Calculated properties

[r²SCAN on r²SCAN+rVV10 geometries] amorphous HfO2 surface at a coverage of 6.7 OH per nm², surface Hf atom (bonded to 6 O, and to N of the adsorbate; 3.1 Å below the adsorbate-free surface's top heavy atom) beside the adsorbed product of the step O-H* + O-Hf(C5H5)(NMe2)2* → (O)2Hf(C5H5)(NMe2)* + HNMe2 (earlier: HfCp(NMe2)3 binds at O-H and loses NMe2 as HNMe2), coverage = 0.84/nm2 (remark: one small patch, and a learned potential made the glass; the product may have lower forms): atoms-in-molecules (AIM) charge on Hf in the ground state = 2.65 e, q_Bader(Hf) with the core hole (hole charge included) = 2.77 e
[r²SCAN] cubic niobium metal (space group #229), Hf diffusion by exchange with a vacancy, replacing niobium, with a niobium-site vacancy as its partner: Bader atomic charge of hafnium in the transition-state configuration = 0.80 e, local magnetic moment on Hf in the transition state = 0 μB, transition-state relaxation volume = -4.3 Å^3, nearest hafnium-niobium distance at the transition state = 2.89 Å
[r²SCAN] Hf atom inserted into amorphous Ta50Si20N30, starting positions at the largest voids, after relaxation, mean over sites (remark: a learned potential made the glass): net atomic charge of Hf from Bader analysis, saddle point of the easiest hop = 1.41 e, volume of the Bader basin of Hf at the easiest hop's saddle = 14.6 Å^3, μ(Hf) at the saddle point, lowest-barrier hop = 0 μB, dNN(Hf) at the saddle point of the lowest-barrier hop = 2.25 Å
[r²SCAN] an extra Hf atom in amorphous ZrB2, relaxed from the largest voids, mean over sites (remark: a learned potential made the glass): Bader effective charge of Hf at its stable site, positive for electron loss = 1.19 e, Bader volume of Hf at its equilibrium site = 15.0 Å^3, μ(Hf) at the equilibrium site = 0 μB, shortest Hf–X distance (X = any atom), relaxed geometry = 2.34 Å
[r²SCAN] cubic yttria, Hf-O pair (Hf_Y–O_i), charge +1, on the Y site with 6 O at 2.25 to 2.33 Å, atom: Hf with 7 O at 2.10 to 2.19 Å, part of the defect: QTAIM atomic charge of Hf in the ground state = 2.60 e
[r²SCAN] IrO2 (space group P42/mnm), Hf migration by the vacancy mechanism, on Ir's site, paired with a vacancy of Ir (remark: a structure wasn't relaxed in its final electronic state): Bader atomic charge of hafnium in the transition-state configuration = 2.74 e, local magnetic moment on Hf in the transition state = 0 μB, transition-state relaxation volume = 8.5 Å^3, nearest hafnium-oxygen distance at the transition state = 2.02 Å
[r²SCAN on r²SCAN+rVV10 geometries] clean β-Si3N4(10-10) surface, Hf atom (in C6H17HfN3; bonded to 3 N, and to 2 N of the surface) of reacted Hf(NMe2)4 (split into C6H17HfN3 (on N and Si), H (on N) and C2H6N (on Si)), coverage = 0.76/nm2 (remark: other products may be lower): atoms-in-molecules (AIM) charge on Hf in the ground state = 2.32 e